Computed values

At the r²SCAN with semicore states level, an O atom (bonded to 2 In and 1 Zn at 1.91 to 2.19 Å) in amorphous InGaZnO₄ with a low mass density of 4.75 g cm⁻³ (defect-free, melt-quenched sample 6) (remark: such values missed their lab check; a learned potential made the glass) shows a quadrupole coupling C_Q of ¹⁷O of 4.12 MHz.